Computed values

GaNbHfC (R-3m, no. 166); r2SCAN meta-GGA; shear elastic modulus 84.1 GPa; elastic modulus 216 GPa